Within N12-SX, Mg3BaC4N8 (space group R-3m) (remark: doubtful: it includes the strain energy of another functional's geometry) is found to have an energy of mixing from MgCN2 and BaCN2 in the R-3m structure of 120.9 meV/atom.
Within HSE06 hybrid DFT, NiPdGe (space group P4/nmm) (+0.5% [110] uniaxial strain) is found to have a volume of 13.4 Å³/atom.
Within HISS, ordered Zn0.5Hg0.5S (space group Pmn21) is found to have a hole mass (harmonic mean over directions) of 0.361 m_e and an energy of mixing from ZnS and HgS in the P42/mnm structure of 31.97 meV/atom.
4Hb-TaS2 (space group P63/mmc) (-2.25% biaxial strain in the (11-20) plane) was studied in DFT-LDA, where its density of states within about 0.4 eV of the Fermi level equals 0.515 states/eV per atom.